Calculated properties

compound  space group  case  theory  quadrupole coupling eQVzz/h of ¹⁴N [MHz]  net spin on the atom (in its Voronoi cell) [electrons]
wurtzite AlN  P63mc  Y atom occupying an Al lattice site neighboring a Zn atom occupying an Al lattice site, charge 0, spin 1/2, about Cs symmetry, nucleus: N with 4 Al at 1.85 to 1.91 Å, 2.85 Å from the atom with the most spin, mean of 2 alike  r2SCAN on HSE06 geometries  -0.37  0.023